First-principles data

trigonal K$_{7}$LiCa$_{8}$Bi$_{8}$Cl$_{48}$ (#147), NSP calculation by HSEsol => E$_{f}$ -1.8 eV/atom
monoclinic Ir$_{16}$ZnSi$_{15}$ (#8) by DFT-r2SCAN => E$_{f}$ -0.7 eV/atom